formula & space group & case & functional & remark & mean atomic volume [Å³/atom] \\
\hline
Ca4F4SSe & Cmmm, #65 & - & PET-MAD-S 1.6+D3(BJ) (machine-learned potential) & - & 16.9 \\
Ge3Li3Lu2Pt3Sc & Imm2, #44 & - & PET-OMAD-S (machine-learned potential) & - & 15.9 \\
Fr2Mn2BrCl5 & Amm2 & +1.6% uniaxial strain along [100] & HSE & not the ground state & 32.3 \\
AlMoNi & P-6m2, #187 & - & LDA & - & 13.0 \\